hexagonal boron nitride, B–O defect pair (BN–ON), at the measured lattice, charge 0, spin 1/2, about C1 symmetry, nucleus: O with 3 B at 1.44 to 1.53 Å, part of the defect, 2.62 Å from the atom with the most spin | DD-PBE0 on HSE06 geometries | ¹⁷O isotropic hyperfine coupling constant 0.51 MHz | axial component of the ¹⁷O hyperfine tensor, (A∥ − A_iso)/2 -1.36 MHz | CQ(¹⁷O) 4.76 MHz | spin-up minus spin-down electron count in the atom's Voronoi cell 0.011 electrons
the reaction HCOOH* → HCO* + OH* on Mo(110) precovered with 10.7 CO per nm², 1.12 nm² cell | harmonic transition-state theory on RPBE//rev-vdW-DF2 (remark: the barrier may be too high, as the path starts above the reactants' lowest state; the reactant is unbound in this method, so this means little) | log₁₀ of the forward rate constant kf (s⁻¹) at 200 °C 0.1 | log₁₀ of the forward rate constant kf (s⁻¹) at 300 °C 2.3 | log₁₀ of the forward rate constant kf (s⁻¹) at 400 °C 3.9
dimerized Si(100)-(2×1) slab with one Si–NH2 and one Si–H bond per dimer (all Si–NH2 on the same side of the row), band of the bend of NH bonded to Mo and Si (the lower in wavenumber of 2 such; one mode per cell) at the reacting site after the step N-H* + MoO2Cl2 → N-MoO2Cl* + HCl, in-plane cell area of 1.2 nm² | r²SCAN+rVV10 (remark: not checked against measurements; the product may have lower forms) | integrated IR absorption intensity per cell, polarised along the surface normal 2.7 km/mol
β-Si3N4 (P63/m), S on N's site, 2c (on the threefold axis) N site, charge -1 | r2SCAN meta-GGA | S self-force constant along the softest principal axis 8.4 eV/Å² | intermediate principal value of the onsite force-constant tensor Φii of the sulfur atom 22.6 eV/Å² | on-site force constant of S along the stiffest direction 28.8 eV/Å²